First-principles data

Within ωB97X-D3(BJ), the gas-phase ligand exchange Pt(CH3)2(cod) + Si2H6 → PtH(CH3)(cod) + CH3SiH2SiH3 (cod: 1,5-cyclooctadiene) is found to have a Pt-H bond length in the first product (bond formed by the reaction) of 1.59 Å, a Mayer bond order of the new Pt-H bond in the first product of 0.92, a charge on Pt in the first product from Hirshfeld population analysis of 0.27 e, a r_Si–C (new bond in product 2) of 1.88 Å, a Mayer bond order of the second product's new silicon–carbon bond of 1.11 and a Hirshfeld atomic charge of silicon at the reaction centre in the second product of 0.23 e. an extra Cu atom in OSG (SiCOH) in which one quarter of the bridges are CH2 (net charge 0, mean of per-cell minimum-energy sites) was studied in PBEsol on r2SCAN geometries (remark: not checked against measurements; the glass is a bond-switching model), where its dissolution energy relative to bulk Cu equals 3.39 eV and its E_sol vs. isolated Cu atom equals -0.68 eV. a freestanding (112)-oriented tetragonal Hf0.5Zr0.5O2 (P42/nmc) thin film with a thickness of 12 cation layers (clean slab, Hf and Zr on alternating planes, indexed to a 3.6 × 3.6 × 5.2 Å bulk cell) was studied in r2SCAN on r2SCAN+rVV10 geometries (remark: not checked against measurements; it may have no barrier to the lower form; only metastable), where its surface energy per unit area (mean of both faces) equals 1.7 J/m², its energy with respect to the bulk monoclinic (P21/c) phase equals 431.6 meV per cation and its magnitude of the vacuum-level offset between the two faces equals 0.00 eV. Within RPBE//rev-vdW-DF2, the reaction SiH2I2* → SiH2I* + I* on Cu(111) (remark: it probably has a faster way to split) is found to have a TS energy vs. gas-phase reactant of -0.69 eV. Within r2SCAN+rVV10, a CoAl(001)/BaTiO3(001)/CoAl(001) capacitor (P4mm film, Co-terminated electrodes) under short-circuit boundary conditions (16 cation planes thick, ending in TiO2 below and BaO above, CsCl-type CoAl strained to fit the film, abrupt single-domain model, polarized away from the top interface, planes counted from the interface that the polarization points away from) (remark: not checked against measurements) is found to have an out-of-plane polar offset Δz(cation–anion) at cation plane 1 of 0.26 Å, an out-of-plane polar offset Δz(cation–anion) at cation plane 2 of 0.07 Å, an out-of-plane polar offset Δz(cation–anion) at cation plane 3 of 0.12 Å, an out-of-plane polar offset Δz(cation–anion) at cation plane 4 of 0.11 Å, an out-of-plane polar offset Δz(cation–anion) at cation plane 5 of 0.10 Å and an out-of-plane polar offset Δz(cation–anion) at cation plane 6 of 0.11 Å. the reaction of HF with SiH2F–GeH3 (model compound for SiGe) that cleaves the Si–Ge linkage in aqueous solution (3 additional explicit water molecules, 1 M etchant, associative mechanism) was studied in ωB97M-V/SMD//B3LYP-D4 (remark: this method missed its lab check), where its electronic energy of the exit-channel complex relative to the separated-reactant asymptote equals -126.4 kJ/mol. the gas-phase reaction Al(N(CH3)2)2(hfac) → AlH(N(CH3)2)(hfac) + CH3NCH2 (hfac: hexafluoroacetylacetonate) was studied in transition-state theory on CCSD(T)//PBE0-D3(BJ) with Lindemann falloff (remark: the same calculation in ωB97M-V missed its lab check on main-group rates), where its log10 of the pressure-dependent rate constant in s⁻¹ at 300 °C and 100 Pa of N2 equals -7.5. Within harmonic transition-state theory on RPBE//rev-vdW-DF2, the reaction TiHNF* → TiNF* + H* on N/Ti-terminated TiN(100) is found to have a log10 kf(200 °C) in s⁻¹ of -4.1, a log10 kf(300 °C) in s⁻¹ of -1.1, a log10 kf(400 °C) in s⁻¹ of 1.1 and a log₁₀(k_−1/s⁻¹), reverse step, per site with θ = 1 for each reacting adsorbate, T = 300 °C of 8.3. Within r2SCAN meta-GGA, boron-doped wurtzite AlN (16.7% of cation sites) ((0001) film, -1% epitaxial strain, one Al40B8N48 SQS supercell, single-domain state) (remark: not checked against measurements; functionals disagree widely) is found to have a piezoelectric constant e33 of 0.59 C/m². Within DFT (PBEsol), wurtzite ZnO with Mg on 50% of the cation sites ((0001) film at +1% biaxial strain, one quasi-random Zn24Mg24O48 cell) (remark: not checked against measurements) is found to have a c-axis longitudinal speed of sound under open-circuit conditions of 6.65 km s⁻¹. Within DD-RSH-CAM, In_Hf in baddeleyite-type HfO2 is found to have a nearest-neighbour distance dNN of In (neighbour: O), charge -1 of 2.09 Å, an indium displacement from the lattice site in the -1 charge state of 0.05 Å, a nearest-neighbour distance dNN of In (neighbour: O), charge -3 of 2.21 Å and an indium displacement from the lattice site in the -3 charge state of 0.13 Å. the gas-phase silylation Rh(CH2CHCHCH2)Cp + SiH4 → Rh(CH2CHCHCH2)(SiH3) + CpH was studied in transition-state theory with Eckart tunneling on r2SCAN-D4//ωB97X-D3(BJ) (remark: not checked against measurements; part of the path wasn't followed, so the barrier may be higher; a far lower saddle may exist; another path may be far faster), where its base-10 logarithm of the limiting high-pressure rate constant k∞ in cm³ molecule⁻¹ s⁻¹ at 100 °C equals -32.7, its base-10 logarithm of the limiting high-pressure rate constant k∞ in cm³ molecule⁻¹ s⁻¹ at 200 °C equals -27.2, its base-10 logarithm of the limiting high-pressure rate constant k∞ in cm³ molecule⁻¹ s⁻¹ at 300 °C equals -23.6 and its base-10 logarithm of the limiting high-pressure rate constant k∞ in cm³ molecule⁻¹ s⁻¹ at 400 °C equals -21.2. Within DFT (PBEsol), wurtzite Al0.75Sc0.25N with B on 2.08% of the cation sites (stress-free, one quasi-random Al35Sc12BN48 cell, single domain) (remark: not checked against measurements) is found to have a stiffness matrix element C11 of 314 GPa, a stiffness matrix element C12 of 149 GPa, a stiffness matrix element C13 of 130 GPa, a stiffness matrix element C33 of 224 GPa and a stiffness matrix element C44 of 101 GPa. Within HSE06 on r2SCAN geometries, an O atom (bonded to 2 In and 1 Zn; 3.87 Å from the defect) at an O vacancy (charge 0; the missing O was bonded to 3 In; nearest metals In at 1.7 Å, In at 1.8 Å, In at 2.8 Å, In at 3.3 Å and In at 3.7 Å) in amorphous InZnO_x (In/Zn = 2/1) (remark: such values missed their lab check; a learned potential made the glass) is found to have a nuclear quadrupole coupling constant C_Q of ¹⁷O of 5.10 MHz. Within r2SCAN with HSE06 band edges, Hf_Ga in zincblende GaAs (space group No. 216) (remark: this method missed its lab check) is found to have a most positive stable charge state of 1 e and a lowest charge state that is stable of 0.00 e. Within scalar-relativistic r2SCAN, the Nb + Os system (two neutral atoms in free space) (lowest state found, repulsive part of V(R), classical collision of moving Nb with stationary Os, lab-frame projectile energy) (remark: not checked against measurements) is found to have a Sn at 149 eV of 308 eV Å², a Sn at 447 eV of 636 eV Å², a Sn at 1488 eV of 1270 eV Å² and a Sn at 4465 eV of 2130 eV Å². An O atom (in HOZn; bonded to H and Zn, and to Zn of the surface; accepting an H bond from O) of the adsorbed product of the step O-ZnEt* + H2O → O-Zn(OH)* + C2H6 (earlier: ZnEt2 binds at O-H and loses Et as C2H6) on (0001)-oriented wurtzite-phase ZnO, surface-hydroxylated to 5.6 bridging OH groups/nm² (0.92 nm⁻² coverage) was studied in PBEsol ΔSCF on r2SCAN+rVV10 geometries (remark: not checked against measurements; the slab has an unscreened polarization field; the product may have lower forms), where its O 1s binding energy shift relative to O bonded to 2 H in gas-phase H2O equals -5.24 eV. the gas-phase reaction W(OiPr)6 + NH3 → W(NH2)(OiPr)5 + iPrOH was studied in PBE0-D3(BJ), where its size of the imaginary frequency along the reaction coordinate at the transition state equals 509 1/cm, its RTS(N-H) for bond breaking equals 1.341 Å, its RTS(W-O) for bond breaking equals 2.384 Å, its RTS(O-H) for bond formation equals 1.111 Å and its RTS(W-N) for bond formation equals 2.194 Å. perovskite SrZrO3 ((001) film at +1% biaxial strain, space group Pnma) was studied in r2SCAN+rVV10 (remark: not checked against measurements), where its Zr effective coordination number equals 6, its maximum displacement d_max of Zr from its ideal site equals 0.00 Å and its maximum displacement d_max of O from its ideal site equals 0.47 Å. B on Si's site next to P on Si's site in α-quartz SiO2 (space group P3221) (charge -1, spin 1/2, about C1 symmetry, nucleus: O with 1 P at 1.61 Å and 1 Si at 1.62 Å, 1.61 Å from the atom with the most spin, the higher in isotropic coupling's size of 2 such) was studied in HSE06 hybrid DFT (remark: this charge is never the stable one), where its Fermi contact hyperfine coupling a_iso of ¹⁷O equals -25.3 MHz, its ¹⁷O dipolar hyperfine coupling T (A∥ = a_iso + 2T) equals -4.73 MHz, its CQ(¹⁷O) equals -7.61 MHz, its asymmetry of the EFG tensor equals 0.40, its atomic spin population (Voronoi partitioning) equals 0.029 electrons and its s contribution to the site's PAW-sphere spin magnetisation equals 0.003 electrons. Within r2SCAN + T-matrix and Boltzmann transport, Cu_Si in 3C-SiC (charge state 0, 3 unpaired spins, defect concentration 1e20 cm⁻³) (remark: this method missed its lab check; leaves out scattering by the defect's spin or reorientation) is found to have a mean defect scattering rate of 2 THz phonons of 0.24 ns⁻¹, a mean defect scattering rate of 3 THz phonons of 1.9 ns⁻¹, a mean defect scattering rate of 4 THz phonons of 17 ns⁻¹, a mean defect scattering rate of 6 THz phonons of 180 ns⁻¹, a mean defect scattering rate of 8 THz phonons of 70 ns⁻¹ and a mean defect scattering rate of 12 THz phonons of 98 ns⁻¹. C_i in tellurantimony (Sb2Te3) was studied in r2SCAN+rVV10 with HSE06 band edges + a hydrogenic model with r2SCAN's band mass (remark: an unsure finite-size correction; a lower state may be missing; spin-orbit coupling matters here, and is left out; this method missed its lab check), where its acceptor ionization energy (0/-) equals 0.00 eV, its E_CBM - E(0/-) equals 0.43 eV, its E(-/2-) - E_VBM equals 0.00 eV and its E_CBM - E(-/2-) equals 0.43 eV. Within r2SCAN+rVV10, layered Al-doped Pca2₁ HfO2, Al on 6.25% of cation sites filling adjacent cation planes ⊥ b in turn, with compensating vacancies on 1.56% of O sites (Hf30Al2O63 cell relaxed to zero stress, P reversal in 32 f.u., lowest-energy path obtained with no constraints imposed) (remark: not checked against measurements) is found to have a polarisation switching barrier of 22.0 meV per formula unit. Within LAK + Boltzmann transport with a constant mean free path, SnLa (space group No. 63) (r2SCAN cell and atomic positions, with b > a > c) (remark: the same calculation in r2SCAN missed its lab check; so anisotropic that a polycrystal's value can lie far from the mean) is found to have a Hall carrier density at 295 K from the absolute value of the average Hall coefficient of 1.70 ×10²² cm⁻³ and a Hall mobility at 295 K divided by the mean free path in nm of 1.56 cm²/Vs. Within ωB97M-V//ωB97X-D3(BJ), the gas-phase dissociation Nb(OEt)4⁺ → Nb(OEt)3 + OEt⁺ (rearranged) (remark: not checked against measurements) is found to have a 0 K dissociation energy of 5.17 eV. grain boundary diffusion of Cr along the Σ5 (310)[001] symmetric tilt grain boundary in fcc Au was studied in RPBE (remark: the same calculation in r2SCAN missed its lab check; may depend on the cell's width), where its migration energy of the Cr–vacancy pair on Au sites along [001] equals 0.57 eV. A Ga atom (bonded to 4 O; to 5 O without the defect; 2.35 Å from the defect) at an O vacancy holding two H (charge 0; as two H on metals; the missing O was bonded to 3 In and 1 Ga; nearest metals In at 2.2 Å, In at 2.2 Å, In at 2.2 Å, Ga at 2.3 Å and In at 3.1 Å) in amorphous mixed oxide of indium, gallium and zinc in the atomic proportions 4:1:1 was studied in r2SCAN meta-GGA (remark: such values missed their lab check; a learned potential made the glass), where its ⁷¹Ga QCC (C_Q) equals 13.0 MHz and its asymmetry ηQ of the quadrupole coupling tensor equals 0.72. Within r2SCAN+rVV10, Mg-Si codoped zincblende GaN with 25% and 25% of the cations replaced, respectively (zero pressure, one Ga24Mg12Si12N48 SQS) is found to have a volume per cation of 22.00 Å³. the reaction AlHI2(a) → AlHI(a) + I(a) on Al-terminated γ-TiAl(110) was studied in rev-vdW-DF2 (remark: this method missed its lab check), where its Ea from the adsorbed reactant equals 0.21 eV and its TS energy vs. gas-phase reactant equals -2.07 eV. Within r2SCAN meta-GGA, an In atom (bonded to 6 O; 4.00 Å from the defect) at interstitial H (charge -1; as a hydroxyl; nearest metals Zn at 2.4 Å, Zn at 2.5 Å, In at 2.8 Å, In at 2.9 Å and In at 2.9 Å) in amorphous mixed oxide of indium, gallium and zinc in the atomic proportions 2:2:1 (remark: such values missed their lab check, which had only other elements; a learned potential made the glass; metals trap two of the electrons, and in HSE06 such forms are almost never as stable as charge +1; includes a lasting rearrangement of the glass) is found to have a ¹¹⁵In NQCC (C_Q) of -241 MHz and an asymmetry ηQ of the quadrupole coupling tensor of 0.79. Within DD-r2SCAN + one-dimensional multiphonon theory with HSE06 coupling, the (C_Si–H_i) defect complex in β-Si3N4 (space group No. 176) (spin state with total moment 0 μB for defect charge -1 and 1 μB for defect charge -2) (remark: it has rearranged away from the named sites; one charge is never the lowest (negative U); one vibration describes it poorly; the carrier changes its orbital on the way; from an extrapolated curve; such values missed their lab check badly, and real capture can be far faster) is found to have an electron-capture cross section of the -1 charge state at room temperature, direct multiphonon process of 1.8e-19 cm². the reaction Ti(cyclo[CCHCHCHCH])(N(CH3)2)3* → Ti(N(CH3)2)3* + cyclo[CCHCHCHCH]* on Al-terminated Al3Ti(110) was studied in r2SCAN+rVV10//rev-vdW-DF2 (remark: the same calculation in rev-vdW-DF2 missed its lab check; the barrier may be too low, as DFT didn't follow the whole path), where its Ea from the adsorbed reactant equals 0.45 eV.